DFT results

compound	space group	system	functional	remark	result
anatase-type tin dioxide	-	P_O defect, 1/20 substitution	PBE+D3(BJ)	-	total spin moment per cell 1 μB; max. atomic spin moment ms 0.385 μB
gold	-	Co_Au defect, 1/27 substitution	PBE	-	a 4.140 Å; mean dopant-site bond length (CN = 12) 2.880 Å; ΔV/V (per-atom volumes) -1.096 %
Sc3BiO4S2	Amm2	-	PBEsol	doubtful: the cell and its end members may not have kept one structure	formation energy referenced to the I4/mmm phases of Bi2O2S and Sc2O2S 33.89 meV atom⁻¹
La2BiO2	I4/mmm	(100) surface, 4.1 Å film	PBE	-	specific surface energy 0.67 J/m^2